[VASP (PBEsol), unrelaxed] Al3Sc containing 6% titanium in place of scandium: slip-plane APB energy = 655 mJ/m², anti-phase boundary (APB) energy on the cross-slip plane = 496 mJ/m², solute-induced Δa/a₀ = -0.816 %
[our DFT code (PBE)] Ni3Al containing 4.5% lithium in place of aluminum: slip-plane APB energy = 114 mJ/m², anti-phase boundary (APB) energy on the cross-slip plane = 53 mJ/m², solute-induced Δa/a₀ = -0.177 %
[DFT (PBE)] Ni3Ge containing 6% vanadium in place of germanium: slip-plane APB energy = 408 mJ/m², anti-phase boundary (APB) energy on the cross-slip plane = 301 mJ/m², solute-induced Δa/a₀ = -0.158 %, site-swap energy = 2.06 eV
[VASP (PBEsol), unrelaxed] Al3Sc with 3% Si for Al: slip-plane APB energy = 712 mJ/m², anti-phase boundary (APB) energy on the cross-slip plane = 546 mJ/m², solute-induced Δa/a₀ = -0.229 %
[DFT (PBE)] RuAl containing 2.8% rhenium in place of ruthenium: slip-plane APB energy = 646 mJ/m², anti-phase boundary (APB) energy on the cross-slip plane = 886 mJ/m², solute-induced Δa/a₀ = 0.119 %, site-swap energy = -0.16 eV